{"formula": "AlCuY", "sg": "P-62m, #189", "xc": "r2SCAN, from the Fermi surface", "directionally averaged Drude plasma energy [eV]": 3.83}